| Formula | Case | Method | Remark | Result |
|---|---|---|---|---|
| InGaZnO₄ (amorphous) | O atom (bonded to 2 In, 1 Ga and 1 Zn; 3.75 Å from the defect) at an O vacancy holding one H (charge +1; as H on metal; the missing O was bonded to 1 In, 1 Ga and 1 Zn; nearest metals In at 1.9 Å, Ga at 2.3 Å, Zn at 2.4 Å, In at 2.8 Å and In at 3.4 Å) | r2SCAN | such values missed their lab check; a learned potential made the glass | ¹⁷O quadrupole coupling constant (C_Q) -1.85 MHz; electric field gradient asymmetry parameter 0.37 |
| amorphous oxide of In and Zn in the atomic ratio 1:5 | O atom (bonded to 2 In and 2 Zn at 1.96 to 2.30 Å), defect-free, quenched sample 2 | HSE06 on r²SCAN geometries | such values missed their lab check; a learned potential made the glass | ¹⁷O quadrupole coupling constant (C_Q) 1.78 MHz |